Simulation summary

r2SCAN+D3(BJ) predicts that Cu3BiO4 (P63/mmc, No. 194) has a density of states within about 0.4 eV of the Fermi level of 0.377 states/eV per atom and a largest spin moment on one atom of 0.388 μB.
WC gives Sc5HfN5 (C2/m) (at 3 GPa) a calculated band gap of 0.00 eV.